{"formula": "ErPt2Si2", "sg": "I4/mmm", "xc": "DFT (r2SCAN)", "D_calc [g/cm3]": 12.09, "formation energy with respect to competing phases [meV per atom]": 68, "total density of states (TDOS) at E_F [per eV per atom]": 0.52}
{"formula": "H3CO–Si–Si(O)–CH3 dimers at +1% strain", "xc": "DFT-PBE", "strain and steric energy [eV per dimer]": 1.14, "ionisation energy [eV]": 4.12}